## In3SbAs2 [Cmc21]
PBEsol results
InSb–InAs mixing energy (P63mc endmembers as reference): 6.909 meV/atom